Simulation summary

Compound  System  Method  Remark  Initial-state O 1s binding-energy shift (relative to its element's mean in the defect-free film) [eV]  Initial-state O 1s binding-energy shift (relative to the same atom without the defect) [eV]
amorphous InGaZnO<sub>4</sub> generated with a cooling rate of 3 K/ps  O atom (bonded to 2 In, 1 Ga and 1 Zn; 3.49 Å from the defect) at an O vacancy (charge 0; the missing O was bonded to 1 Ga and 3 Zn; nearest metals Ga at 1.6 Å, Zn at 1.8 Å, Zn at 1.8 Å, Zn at 3.1 Å and Ga at 3.4 Å)  r2SCAN  not checked against measurements; a learned potential made the glass; with the core hole its sign may differ  -0.08  -0.01